DFT results

hydroxylated α-cristobalite SiO2(101) (single silanols, 4.9 OH/nm²), reaction O-H* + GeCl4 + NMe3 → O-GeCl3* + NMe3·HCl (first ligand exchange), 1.63 nm² cell / r2SCAN+rVV10 / zero-point correction to the activation barrier (from the adsorbed state): 0.03 eV / zero-point correction to the transition-state energy (relative to the separated reactants): 0.01 eV / zero-point correction to the co-adsorption energy of both molecules before reaction: -0.02 eV / zero-point correction to the reaction energy (from the separated reactants to the separated products): -0.02 eV